| Compound | Case | Theory | Remark | Shift in the silicon 2p core-electron binding energy from its mean inside the pristine 4H-SiC [eV] | Initial-state (IS) core-level shift ΔEIS of Si 2p, with the mean binding energy inside defect-free 4H-SiC taken as zero [eV] | Final-state shift ΔE_final(Si 2p) vs. the mean line inside defect-free 4H-SiC [eV] |
|---|---|---|---|---|---|---|
| SiO2/4H-SiC(1-100) stack | Si atom (bonded to 4 C at 1.88 to 1.91 Å; 3.7 Å from the defect's centre; 1.9 Å into the 4H-SiC from the interface) at interstitial H (charge -1; 5.5 Å into the 4H-SiC from the interface) in a stack | PBEsol ΔSCF on HSE06 geometries | atoms' shifts narrowly missed their lab check; one small model of the interface; the frozen core made Si's shifts 12% too large in test molecules | -0.17 | -0.23 | 0.06 |